Crystal & System & Method & Remark & Minimum Ga–O bond length [Å] & max. Ga-O bond distance [Å] & Surface–adsorbate Ga–W bond length [Å] \\
\hline
InGaZnO₄ (amorphous, bare surface) & surface Ga atom (bonded to 3 O, and to W of the adsorbate; 1.8 Å below the adsorbate-free surface's top heavy atom) beside intact adsorbed W(CO)6, coverage 0.86 per nm² & r2SCAN+rVV10 & one small patch, and a learned potential made the glass; a bond of the surface opens & 1.83 & 1.92 & 2.72 \\